Computed values

r²SCAN+rVV10 gives the reaction O-H* + InMe2(dmp) → O-InMe(dmp)* + CH4 (first ligand exchange; dmp = 3-dimethylaminopropyl) on α-cristobalite SiO2(101) with 4.9 single silanols per nm² (1.63 nm² cell) a H-C distance at the transition state (a bond that the reaction forms) of 1.44 Å, a In-O distance at the transition state (a bond that the reaction forms) of 2.99 Å, a O-H distance at the transition state (a bond that the reaction breaks) of 1.20 Å, a In-C distance at the transition state (a bond that the reaction breaks) of 2.41 Å and a lower bound on the transition state's imaginary frequency of 973 cm-1. RPBE//rev-vdW-DF2 predicts that SiH2Cl* → SiH2* + Cl* on the Sc/Si-terminated ScSi(010) surface (lattice constants c < a < b) (remark: not checked against measurements) has a reaction energy (each species adsorbed separately) of -1.15 eV.